Calculated properties

Task: estimate the HSE result for tetragonal BaMg3SiN4 in I41/a.
Answer: calculated direct gap E_g^dir 3.72 eV
When BaMg3SiN4 (P-1) is measured, the band gap is 4.0 eV (approximate).

Task: estimate the HSE result for monoclinic mercurous tungstate in C2/c.
Answer: calculated direct gap E_g^dir 2.94 eV

Q: What does r2SCAN+rVV10 give for hexagonal KNaTe2 in P63/mmc?
A: The calculated direct gap E_g^dir is 0.60 eV.

Q: What does HSE give for monoclinic K2NbO3(OH) in Pc?
A: The calculated direct gap E_g^dir is 3.80 eV.

Q: What does HSE give for LiBeP in P63/mmc?
A: The calculated direct gap E_g^dir is 2.69 eV, the crystal density is 1.87 g/cm³ and the energy relative to the most stable decomposition products is 41 meV atom⁻¹.
In the lab, LiBeP (anti-PbFCl type, P4/nmm) shows a density of 1.98 g/cm³.

Q: What does HSE give for monoclinic LiTbMo2O8 in C2 (remark: 4f levels left out)?
A: The calculated direct gap E_g^dir is 4.63 eV.

Q: What does HSE give for antifluorite sodium selenide in Fm-3m?
A: The calculated direct gap E_g^dir is 2.98 eV, the crystal density is 2.65 g/cm³ and the energy relative to the most stable decomposition products is -243 meV atom⁻¹.
When Na2Se (Fm-3m) is measured, the density is 2.6 g/cm³.

Task: estimate the HSE result for triclinic ScCr3Se4S2 in P-1.
Answer: calculated direct gap E_g^dir 0.71 eV

Q: What does rev-vdW-DF2 give for tetragonal NH4In2I3 in P-42m?
A: The calculated direct gap E_g^dir is 1.98 eV.

Q: What does HSE give for orthorhombic Sr3H3I2Br in Pmm2?
A: The calculated direct gap E_g^dir is 4.33 eV.

Q: What does HSE give for orthorhombic tin sesquioxide in Pmn21?
A: The calculated direct gap E_g^dir is 2.79 eV.

Q: What does HSE give for Se2S in C2?
A: The calculated direct gap E_g^dir is 1.78 eV.